Calculated properties

ωB97X-D3(BJ) gives gaseous IrCl⁺ (quartet, cation of: iridium monochloride) a Ir-Cl distance of 2.123 Å.
ωB97X-D3(BJ) predicts that gaseous IrCl(PF3)⁻ (doublet, anion of: chloro(trifluorophosphine)iridium) has a Ir-Cl distance of 2.333 Å, a Ir-P distance of 2.060 Å and a Cl-Ir-P angle of 179 degrees.